C in an interstitial position in Mo (space group Im-3m, cubic) (supercell, N_sites = 108) was studied in r2SCAN (remark: not checked against measurements), where its E_f(off-center C_Mo) − E_f(this site), with any replaced atom at its bulk chemical potential equals 1.43 eV.